AgCu₃Al₆ (P3m1, #156), constrained to the CoCu₃Al₆ lattice | WC | N(E) within ~0.2 eV of EF 0.230 states/eV per atom
Sc₅Bi₄Te (I4/mmm, #139) | DFT-PBEsol | N(E) within ~0.2 eV of EF 0.318 states/eV per atom
Ni₅GeSi (P4/mmm, #123) | TM | N(E) within ~0.2 eV of EF 0.274 states/eV per atom
orthorhombic CrB, +1.5% shear, axes [001] and [100] | rev-vdW-DF2 | N(E) within ~0.2 eV of EF 0.676 states/eV per atom | average vF 3.336 10⁵ m/s
CrCo₂ (Cmcm, #63), biaxially strained by -1% in the (001) plane | optB86b-vdW | N(E) within ~0.2 eV of EF 1.137 states/eV per atom
Mn₂NiGaN (P4/mmm, #123) | DFT (LDA) | N(E) within ~0.2 eV of EF 0.582 states/eV per atom | degree of spin polarisation around EF -5.71 % | highest spin magnetic moment among all atomic sites 1.419 Bohr magnetons | magnetocrystalline anisotropy energy (positive for an easy axis) 0.003 meV/atom | magnetocrystalline anisotropy constant K (K > 0 for an easy axis) 0.045 MJ/m³ | orbital magnetic moment μL of the most magnetic species 0.011 Bohr magnetons
Ta4AuC2Sb (P-6m2) | MS-PBEl | N(E) within ~0.2 eV of EF 0.288 states/eV per atom
Y4PdAu2Zn (R-3m), +2% uniaxial strain along [11-20], other dimensions held | DFT-r2SCAN | N(E) within ~0.2 eV of EF 0.542 states/eV per atom | E_strain 3.614 meV/atom | applied uniaxial stress (σ > 0 for tension) 2.498 GPa
Fe2In3 (P-3m1) | DFT-r2SCAN | N(E) within ~0.2 eV of EF 0.334 states/eV per atom | degree of spin polarisation around EF -34.13 % | highest spin magnetic moment among all atomic sites 2.718 Bohr magnetons
LiAgVF6 (P312), on the lattice of NaLiVF6 | DFT-PBEsol | N(E) within ~0.2 eV of EF 0.690 states/eV per atom | degree of spin polarisation around EF 100 % | highest spin magnetic moment among all atomic sites 1.042 Bohr magnetons
RuCu₃Al₃ (R3m, #160), +2% uniaxial deformation along [11-20], cell otherwise fixed | DFT-PBEsol | N(E) within ~0.2 eV of EF 0.544 states/eV per atom | E_strain 3.047 meV/atom | applied uniaxial stress (σ > 0 for tension) 3.608 GPa
PdPt₂Si₄ (R-3m, #166) | DFT (LDA) | N(E) within ~0.2 eV of EF 0.340 states/eV per atom
Sr₂Ni₃ZnGa₄ (P-4m2, #115) | MVS | N(E) within ~0.2 eV of EF 0.634 states/eV per atom
Ni3In (Pm-3m), +3.6% shear strain between [110] and [001] | DFT-PBEsol | N(E) within ~0.2 eV of EF 1.040 states/eV per atom | average vF 2.304 10⁵ m/s | degree of spin polarisation around EF -45.55 % | highest spin magnetic moment among all atomic sites 0.254 Bohr magnetons | E_strain 5.359 meV/atom | σ_shear 3.873 GPa
LuNiGa2 (Cmcm) | r2SCAN+rVV10 (remark: doubtful: the average over energy may be far from the value at the Fermi level itself, and can even change the other way) | N(E) within ~0.2 eV of EF 0.348 states/eV per atom
BaNiPb₃ (I4mm, #107), constrained to the BaNiSn₃ lattice | DFT-r2SCAN | N(E) within ~0.2 eV of EF 0.334 states/eV per atom
Ru₅Pt₄ (I4/mmm, #139) | DFT (LDA) | N(E) within ~0.2 eV of EF 0.902 states/eV per atom
AuMnS₂ (C2/c, #15), constrained to the AuCoS₂ lattice | DFT-PBEsol | N(E) within ~0.2 eV of EF 0.389 states/eV per atom | degree of spin polarisation around EF -80.22 % | highest spin magnetic moment among all atomic sites 1.982 Bohr magnetons
Mn₂IrCo₂PdGa₂ (P-4m2, #115), biaxially strained by +1.2% in the (001) plane | BEEF-vdW | N(E) within ~0.2 eV of EF 0.332 states/eV per atom | degree of spin polarisation around EF 62.65 % | highest spin magnetic moment among all atomic sites 3.324 Bohr magnetons
LaLuP₂ (R-3m, #166) | r2SCAN+rVV10 | N(E) within ~0.2 eV of EF 0.074 states/eV per atom
Ta₃Cu₅ (P4/mmm, #123), biaxially strained by +2.4% in the (001) plane | optB88-vdW | N(E) within ~0.2 eV of EF 0.953 states/eV per atom
AgCu (P4/mmm, #123) | DFT-PBEsol | N(E) within ~0.2 eV of EF 0.285 states/eV per atom
Hf₂IrGe₂ (P4/mbm, #127) | rSCAN | N(E) within ~0.2 eV of EF 0.419 states/eV per atom
TiTe₃ (P4/mmm, #123), biaxially strained by +2% in the (110) plane | SCAN+rVV10 | N(E) within ~0.2 eV of EF 0.485 states/eV per atom | average vF 7.982 10⁵ m/s | degree of spin polarisation around EF 45.50 % | highest spin magnetic moment among all atomic sites 1.654 Bohr magnetons | E_strain 11.02 meV/atom | average of the two in-plane principal stresses (tension taken as positive) 2.917 GPa